Computed values

## MgCd$_{2}$ZnSe$_{4}$ (I$\bar{4}$)
r²SCAN results
formation energy per atom: -0.96 eV/atom

## Be$_{2}$SnSiAs$_{4}$ (I$\bar{4}$)
r²SCAN results
density: 4.68 g/cm^3
energy relative to the most stable decomposition products: 14 meV atom⁻¹
cohesive energy (E$_{coh}$): 3.62 eV/atom

## CsCdP (P4/nmm)
r²SCAN+rVV10 results
formation energy per atom: -0.49 eV/atom

## BaPt$_{5}$ (10$\bar{1}$0) (P6/mmm)
r²SCAN results
E$_{surf}$: 1.46 J m⁻²

## Sc$_{2}$NiGe (11$\bar{2}$) (P2$_{1}$/m), non-spin-polarized
r²SCAN results
E$_{surf}$: 1.35 J m⁻²

## TaMnAl (100) (Cmcm), slab: large
RPBE results
DFT (RPBE) adsorption energy for H*: -0.73 eV
DFT (RPBE) adsorption energy for S*: -3.19 eV
RPBE adsorption energy difference E$_{ads}$(H) − E$_{ads}$(S): 2.46 eV

## BaLaTe$_{4}$ (100) (Pmma)
r²SCAN results
E$_{surf}$: 0.25 J m⁻²

## phenacite-type LiZnAsO$_{4}$
r²SCAN+U, scaled to measurement results
E$_{em}$(Mn²⁺) from r²SCAN+U: 2.46 eV

## IrSbSe$_{4}$ (P2$_{1}$/m)
r²SCAN+rVV10 results
volume per atom: 25.9 A^3/atom

## BiInS$_{2}$ (100) (P2$_{1}$/m)
r²SCAN results
work function Φ: 4.73 eV

## Rb$_{4}$BaI$_{6}$ (02$\bar{2}$1) (R$\bar{3}$c)
r²SCAN+rVV10 results
E$_{surf}$: 0.22 J m⁻²

## W$_{6}$Mo (41$\bar{5}$0) (R$\bar{3}$)
r²SCAN results
E$_{surf}$: 3.73 J m⁻²